Computed values

Q: What does MACE-MPA-0+D3(BJ) (machine-learned potential) give for Sc$_{3}$InGa$_{2}$N$_{6}$ in #12 (remark: doubtful: the cell and its end members may not have kept one structure)?
A: The mixing energy relative to ScGaN$_{2}$ and ScInN$_{2}$ in the P4/mmm structure is 0.525 meV atom⁻¹.